Computed values

Q: What does r²SCAN shifted to the HSE06 gap give for BaSrCaWO6 (space group #2)?
A: The onset of direct absorption at 1 per μm is 4.81 eV, the computed onset above band gap is 0.30 eV, the onset of direct absorption at 10 per μm is 4.97 eV, the direct absorption at 589 nm is 0.00 per μm and the efficiency of an ideal solar cell 0.5 μm thick by direct absorption is 0.0 %.

Q: What does r²SCAN+U+rVV10 shifted to the HSE06 gap give for CdCl2-type NiO2?
A: The onset of direct absorption at 1 per μm is 2.96 eV, the computed onset above band gap is 0.26 eV, the onset of direct absorption at 10 per μm is 3.03 eV, the direct absorption at 589 nm is 0.00 per μm and the efficiency of an ideal solar cell 0.5 μm thick by direct absorption is 4.6 %.

Task: estimate the r²SCAN shifted to the HSE06 gap result for NaH2As3O9 (space group #2).
Answer: onset of direct absorption at 1 per μm 5.34 eV, computed onset above band gap 0.29 eV, onset of direct absorption at 10 per μm 5.97 eV, direct absorption at 589 nm 0.00 per μm and efficiency of an ideal solar cell 0.5 μm thick by direct absorption 0.0 %

Task: estimate the r²SCAN+U+rVV10 shifted to the HSE06 gap result for Mn5FeO12 (space group #12).
Answer: onset of direct absorption at 1 per μm 3.21 eV, computed onset above band gap 0.23 eV, onset of direct absorption at 10 per μm 3.46 eV, direct absorption at 589 nm 0.00 per μm and efficiency of an ideal solar cell 0.5 μm thick by direct absorption 2.5 %